DFT results

Formula & Space group & Case & Functional & Remark & Result & experimental value \\
\hline
TaSn3S8 & C2/m & sheet, 1 layer & DFT-r2SCAN & - & mean density of states in a window of roughly ±0.2 eV centred on EF 0.140 states/eV per atom & - \\
PdPt2Te6 & P-31m, no. 162 & - & DFT (LDA) & - & mean density of states in a window of roughly ±0.4 eV centred on EF 0.401 states/eV per atom & - \\
LaRhIn & P-62m & - & DFT-PBEsol & - & ΔHf -0.71 eV per atom & - \\
NiPdFe2Mn2 & Amm2, no. 38 & - & DFT-PBEsol & doubtful & net magnetic moment μ 0.27 μB/atom & - \\
SrAuP & Immm & (100) surface, 8.6 Å film & DFT-r2SCAN & - & E_vac − E_VBM 3.65 eV & - \\
Sc4CSe3 & Cmmm, no. 65 & neutral vacant scandium site (Va_Sc) (12-fold site), supercell size: 32 atoms, reference: pure elements & DFT-PBEsol & - & defect formation enthalpy ΔHf 2.26 eV & - \\
Ti2Hf3C5 & Immm, no. 71 & neutral vacant hafnium site (Va_Hf) (site 2 of 2), 30-atom supercell & DFT-r2SCAN & - & mean outward relaxation of the nearest neighbours around the defect 0.066 angstrom; maximum atomic displacement in the host lattice 0.074 angstrom & - \\
tetragonal strontium hafnate & - & copper on the hafnium site (Cu_Hf), substitution level 1/6 & DFT-HSE06 & doubtful: a hybrid seldom loses a moment, so this one has probably kept a false state from its start & calculated largest eigenvalue gap in the neighborhood of the Fermi level 4.054 eV; calculated ε(lowest unoccupied) − ε(highest occupied) 0.000 eV; net μ_spin per cell 0.000 μB; largest on-site spin moment 0.000 μB & undoped SrHfO3 (cubic perovskite, Pm-3m): band gap 6.1 eV \\